Simulation summary

Crystal & Symmetry & System & Functional & Remark & Result \\
\hline
amorphous TiO₂ surface with an OH density of 4.1 nm⁻² & - & reaction O-[C6H11]* + Ru(EtCp)2 → O-Ru(EtCp)* + [C6H11]EtCp (Ru(EtCp)2 = bis(ethylcyclopentadienyl)ruthenium) at a full inhibitor layer of 3-hexyne (bound by hexyne + H* → C6H11*; 2.7 per nm²), 1.46 nm² cell, gas at 10 Pa & transition-state theory on optB88-vdW//r²SCAN+rVV10 & not checked against measurements; a higher saddle may lie on the way; an unconfirmed saddle; one patch of a glass that a learned potential made; with estimated vibrations & k_B T² d ln k/dT for the reaction from the adsorbed state at 250 °C 2.92 eV; log10 of the rate constant from the adsorbed state in s⁻¹ at 250 °C -15.4; log10 of the reverse rate constant in s⁻¹ at 250 °C -2.6; log10 of the reactive uptake coefficient at 250 °C -26.0 \\
a-In–Ga–Zn–O with cation ratio In:Ga:Zn = 2:2:1 & - & O atom (bonded to 3 Ga at 1.86 to 1.89 Å), defect-free, quenched sample 4 & LAK on r²SCAN geometries & such values missed their lab check; a learned potential made the glass & NQCC C_Q for ¹⁷O 3.72 MHz \\
gas-phase dissociation Ti(tBu)Cl3⁺ → TiCl3 + tBu⁺ & - & - & ωB97M-V//ωB97X-D3(BJ) & not checked against measurements; the ion is at best metastable & ΔE of dissociation at 0 K -0.09 eV \\
the gas-phase reaction YCp3(CO) → YCp3 + CO & - & - & a collision-limit estimate on ωB97M-V//PBE0-D3(BJ) & not checked against measurements; at the collision or kT/h limit & log10(k∞,max/s⁻¹) at 200 °C 13.0; log10(k∞,max/s⁻¹) at 300 °C 13.1; log10(k∞,max/s⁻¹) at 400 °C 13.1 \\
gaseous Hf(CH2SiH2CH2SiH2N(CH3)2)(N(CH3)2)3 & - & - & ωB97X-D3(BJ) & - & dipole moment 3.04 D \\
bare Cu(111) slab & - & one impact of a neutral 25 eV Ar atom, incident along the normal, aimed at a point 0.1 Å from the highest Cu atom, on a line that passes 0.10 Å from Cu at the top and 1.36 Å from Cu 2.1 Å below the top, slab at 0 K, at the moment of the greatest force on the projectile & PBEsol on r²SCAN geometries & not checked against measurements; one trajectory, not a mean & system potential energy measured from that of the unperturbed target and the free projectile 15.45 eV \\
quartz (SiO₂) & P3₂21, trigonal & Al_Si–As_Si center, charge -1, spin 1/2, about C1 symmetry, nucleus: O with 1 Si at 1.61 Å and 1 As at 1.85 Å, 1.85 Å from the atom with the most spin & r²SCAN on HSE06 geometries & this charge is never the stable one & ¹⁷O C_Q -5.42 MHz; atomic spin population (Voronoi partitioning) 0.219 electrons \\
gas-phase dissociative electron attachment e⁻ + Si(vinyl)Cl → Si(vinyl)⁻ + Cl & - & - & B2GP-PLYP-D3(BJ)//ωB97X-D3(BJ) & not checked against measurements & thermochemical threshold at 0 K 3.47 eV \\